Computed values

compound, space group, system, theory, remark, defect formation enthalpy ΔHf [eV]
rhombohedral In2Ga5Sb7, R3m, "neutral missing indium atom (site 2 of 2), 42-atom supercell, referenced to the pure elements", LDA, doubtful: it includes the strain energy of another functional's geometry, 1.97
trigonal Ge3Si7C2, P3m1, "neutral missing silicon atom (site 7 of 7), 48-atom supercell, referenced to the pure elements", PBEsol, -, 3.15